Simulation summary

- ZrSnSe2Te2 (P-3m1), +1.5% biaxial strain in the (0001) plane: r²SCAN+rVV10 density of states within about 0.2 eV of the Fermi energy 0.223 states/eV per atom
- barium iron tantalate (P4/mmm), ε_biax = +1.6% in the (001) plane, all other strains zero: r²SCAN (remark: not the ground state) density of states within about 0.2 eV of the Fermi energy 0.139 states/eV per atom, spin polarisation in the vicinity of the Fermi level -69.36 %, maximum spin magnetic moment on a single atom 4.059 μ_B, elastic strain energy 7.787 meV atom⁻¹, average in-plane stress (tensile positive) 5.873 GPa
- ordered Mg₀.₅Zn₀.₅Pt₃ (Fm-3m), under biaxial strain of -1.6% in the (111) plane: rVV10 density of states within about 0.2 eV of the Fermi energy 0.939 states/eV per atom, elastic strain energy 9.040 meV atom⁻¹, average in-plane stress (tensile positive) -6.027 GPa
- TaPCl (Cm), under biaxial strain of +1% in the (001) plane: r²SCAN+D3(BJ) density of states within about 0.2 eV of the Fermi energy 0.253 states/eV per atom, elastic strain energy 1.654 meV atom⁻¹, average in-plane stress (tensile positive) 1.525 GPa